Simulation summary

r²SCAN on HSE06 geometries predicts that the nitrogen-silicon pair (N_O–Si_Zr) in monoclinic zirconium dioxide (space group #14) (charge +2, spin 1/2, on the O site with 3 Zr at a mean 2.09 Å, about C1 symmetry, nucleus: O with 1 N at 1.36 Å and 2 Zr at 2.08 to 2.20 Å, 1.36 Å from the atom with the most spin) has a nuclear quadrupole coupling constant of ¹⁷O of -10.7 MHz and an atomic spin population (Voronoi partitioning) of 0.172 electrons.